Calculated properties

formula, system, functional, remark, result
"aqueous In(OH)F(H₂O)-OIn(OH)₂(H₂O) + HCl reaction (In–O cleavage, In₂O₃ cluster model)", "3 additional explicit water molecules, 1 M preassociated etchant, incoming ligand binds to the metal first", PBE0-D3(BJ)/SMD//B3LYP-D4, "this method missed its lab check; includes the metal's uptake of water; the metal may hold too few waters; forms with a further bridge, which can be much lower, were left out", "Gibbs free energy of the first transition state (In-Cl bond formation) relative to the separated reactants at 25 °C -62.1 kJ/mol; G(intermediate) − G(separated reactants) at 25 °C (bond intact, new non-aqua ligand on the metal) -114.4 kJ/mol; ΔG‡(TS2) with respect to the separated reactants for In–O bond scission at 25 °C -82.0 kJ/mol; ΔG of the product complex vs. separated reactants (25 °C) -85.9 kJ/mol"
oxidation of Si(SiH₃)₂F-H at its Si-H bond by H₂O₂ with added HCl in aqueous solution (cluster model of Si), "3 additional explicit water molecules, 1 M preassociated etchant, stepwise oxidation", DLPNO-CCSD(T)/CBS//B3LYP-D4 plus ωB97M-V/SMD solvation, "this method missed its lab check; in ωB97M-V/SMD it lies below a neighboring minimum, so is no barrier from that side", ΔG at 25 °C from the separated reactants to the first transition state (Si–O bond formation with hydrogen transfer) 71.7 kJ/mol
"Zn-O bond cleavage in Zn(OH)(H₂O)₂-OZn(OH)(H₂O)₂ (a cluster model for In, Ga, Zn or Sn oxides such as IGZO or ITO) by aqueous HBr", "3 additional explicit water molecules, 1 M preassociated etchant, incoming ligand binds to the metal first", ωB97M-V/SMD//B3LYP-D4, "this method missed its lab check; includes the metal's uptake of water; the metal may hold too few waters; forms with a further bridge, which can be much lower, were left out", Gibbs free energy of the first transition state (Zn-Br bond formation) relative to the separated reactants at 25 °C -57.4 kJ/mol
wet-etch cleavage of the Si-C bond of SiF₃-CH₂F by F⁻ in water (cluster stand-in for an as-deposited or plasma-exposed low-k film), "3 added explicit waters, c(etchant) = 1 mol/L, along the associative path", ωB97M-V/SMD//B3LYP-D4, "this method missed its lab check; no saddle was found, so a constrained structure stands in for it", Gibbs free energy of the first transition state (Si-F bond formation) relative to the separated reactants at 25 °C 30.4 kJ/mol
wet chemical oxidation of the Ge-Si bond in SiGe (cluster model GeH₂(OH)-SiH₃) by ClO⁻ in water, "3 additional explicit water molecules, 1 M etchant, stepwise oxidation", ωB97M-V/SMD//B3LYP-D4, "this method missed its lab check; no saddle was found, so a constrained structure stands in for it", Gibbs free energy of the first transition state (Ge-O bond formation) relative to the separated reactants at 25 °C 39.0 kJ/mol
Ge–O bond cleavage of the Ge(GeH₃)₃–OGeH₃ cluster (native GeOx model) by HCl in water, "1 M pre-complexed etchant, +3 explicit H2O, associative route", PBE0-D3(BJ)/SMD//B3LYP-D4, "this method missed its lab check; no saddle was found, so a constrained structure stands in for it", Gibbs free energy of the first transition state (Ge-Cl bond formation) relative to the separated reactants at 25 °C 32.6 kJ/mol; ΔG‡(TS2) with respect to the separated reactants for Ge–O bond scission at 25 °C -1.4 kJ/mol
"Si–H bond-breaking reaction of Si(OSiH₃)(SiH₃)₂–H, a cluster model for native SiO_x on Si, with HF₂⁻(aq)", "3 added explicit waters, c(etchant) = 1 mol/L, along the associative path", r2SCAN-D4/SMD//B3LYP-D4, "this method missed its lab check; no saddle was found, so a constrained structure stands in for it", Gibbs free energy of the first transition state (Si-F bond formation) relative to the separated reactants at 25 °C 31.9 kJ/mol
the aqueous oxidation of the Ge-Si bond of Ge(SiH3)(OH)F-SiH3 (a cluster model of SiGe) by H2O2, "3 further explicit waters, etchant at 1 mol/L, multistep oxidation", r2SCAN-D4/SMD//B3LYP-D4, "this method missed its lab check; no saddle was found, so a constrained structure stands in for it", Gibbs energy change at 25 °C on going from the separated reactants to transition state 1 (Si-O formation accompanied by 2 H transfers) 58.3 kJ/mol
the aqueous cleavage of the Al-N bond of Al(OH)2(H2O)-NHAl(OH)2(H2O) (a cluster model of AlN) by HF with H3O⁺, "3 further explicit waters, etchant at 1 mol/L, its parts already together, a path on which the metal first binds the new group", r2SCAN-D4/SMD//B3LYP-D4, "this method missed its lab check; includes the metal's uptake of water; the metal may hold too few waters; forms with a further bridge, which can be much lower, were left out", Gibbs free energy of the first transition state (Al-F bond formation) relative to the separated reactants at 25 °C -48.1 kJ/mol; ΔG of the product complex vs. separated reactants (25 °C) -150.3 kJ/mol
Si(CH₃)₂-O Si-O bond of the ring Si(CH₃)₂O(SiH₂O)₃ (a low-k organosilicate cluster model) cleaved by HF in water, "3 added explicit waters, c(etchant) = 1 mol/L, along the associative path", ωB97M-V/SMD//B3LYP-D4, "this method missed its lab check; in ωB97M-V/SMD it lies below a neighboring minimum, so is no barrier from that side", Gibbs energy change at 25 °C on going from the separated reactants to transition state 1 (Si-F formation accompanied by 2 H transfers) 93.7 kJ/mol; Gibbs energy change from the separated reactants to transition state 2 (Si–O bond scission accompanied by 2 hydrogen transfers) at 25 °C 88.4 kJ/mol
Si–Si bond cleavage in the SiGe cluster model SiF₃-Si(SiH₃)(GeH₃)₂ by F⁻ in aqueous solution, "3 added explicit waters, c(etchant) = 1 mol/L, along the associative path", LC-ωPBE-D3(BJ)/SMD//B3LYP-D4, "this method missed its lab check; no saddle was found, so a constrained structure stands in for it", Gibbs free energy of the first transition state (Si-F bond formation) relative to the separated reactants at 25 °C 33.1 kJ/mol
Si–O bond cleavage by aqueous H₂PO₄⁻ in the low-k organosilicate cluster model Si(OSiH₃)(CH₃)₂-OSiH₃, "3 added explicit waters, c(etchant) = 1 mol/L, along the associative path", PBE0-D3(BJ)/SMD//B3LYP-D4, "this method missed its lab check; no saddle was found, so a constrained structure stands in for it; in ωB97M-V/SMD it lies below a neighboring minimum, so is no barrier from that side", Gibbs free energy of the first transition state (Si-O bond formation) relative to the separated reactants at 25 °C 70.0 kJ/mol